First-principles data

| formula | space group | case | functional | result |
|---|---|---|---|---|
| intermetallic HfZrCu | I4mm | - | MS2 | density of states within about 0.2 eV of the Fermi level 0.546 states/eV per atom; mean Fermi velocity 3.790 10⁵ m/s |
| Ba2LaPdO6 (barium lanthanum palladium oxide) | Fm-3m | - | MACE-MPA-0 (machine-learned potential) | lowest optical phonon at the zone centre (negative if imaginary) -83.80 cm⁻¹ |
| WAlO4 | C2/m | -2% biaxial strain in the (001) plane | HSE06 hybrid DFT | lowest optical phonon at the zone centre (negative if imaginary) 159.7 cm⁻¹ |
| TiV3Mo2C3 (titanium vanadium molybdenum carbide) | P3m1 | - | DFT-LDA | density of states within about 0.2 eV of the Fermi level 0.621 states/eV per atom |